First-principles data

formula  space group  system  functional  remark  result
TaPd$_{2}$Au  I4/mmm  -  DFT (PBEsol)  -  volume 16 Å³/atom
WPSe$_{5}$  C2/c  -  optPBE-vdW  -  density of states within about 0.4 eV of the Fermi level 0.448 states/eV per atom
YScTi$_{2}$V$_{2}$Ir$_{4}$  C222  ε$_{biax}$ = -1.5% in the (001) plane  DFT-LDA  -  density of states within about 0.2 eV of the Fermi level 0.721 states/eV per atom
PbHg$_{5}$S$_{4}$Se$_{2}$  P3m1  fixed PbCd$_{5}$S$_{4}$Se$_{2}$ cell  r2SCAN meta-GGA  -  calculated band gap 0.0 eV
LaMnSi2  Cmcm  -  SevenNet-0 (machine-learned potential)  -  shear modulus (Hill average) 37.07 GPa; Young's modulus (Hill average) 98.87 GPa; Poisson's ratio (Hill average) 0.334; longitudinal speed of sound in a polycrystal 5.157 km/s; transverse speed of sound in a polycrystal 2.576 km/s; elastic Debye temperature 324.9 K
ditantalum silicide  I4/mcm  +0.8% [100] uniaxial strain  OFR2  -  density of states within about 0.2 eV of the Fermi level 0.544 states/eV per atom
CaPb$_{4}$Te$_{2}$Se$_{3}$  Cm  -  HSE06 hybrid DFT  -  calculated band gap 1.5 eV
RuCuAl$_{4}$  P4/mmm  ε$_{biax}$ = +2.25% in the (001) plane  DFT-LDA  doubtful  energy relative to the unstrained cell 7.708 meV/atom